DFT results

- ordered WS0.5Se1.5 (P-3m1): rVV10 enthalpy of formation -0.31 eV atom⁻¹
- yttrium rhodium carbide YRhC2 (Amm2): HSE06 lowest zone-centre optic mode frequency (negative when imaginary) 151.8 1/cm
- Ga4N2AsSb (Pmm2): SCAN calculated band gap 0.00 eV
- Nb-Ru-Ni-Al compound NbRuNiAl (I-4m2), pressurized to 8 GPa: PET-OMat-S (machine-learned potential) (remark: without LO-TO splitting) highest-frequency Γ mode without LO–TO splitting 345 1/cm